{"formula": "Mg2ScZn", "sg": "#139", "xc": "DFT (LDA)", "remark": "doubtful: it includes the strain energy of another functional's geometry", "E_form [eV per atom]": -0.19}
{"formula": "H6Li2O6Pt", "sg": "#147", "case": "nanosheet, 2L", "xc": "TASK", "ionization potential [eV]": 4.45}
{"formula": "η-AuSn4", "sg": "#68", "xc": "hybrid DFT (HSE06)", "N(E) within ~0.2 eV of EF [states/eV per atom]": 0.377}
{"formula": "Sb3Sn", "sg": "#166", "xc": "HISS+SOC", "N(E) within ~0.2 eV of EF [states/eV per atom]": 0.245}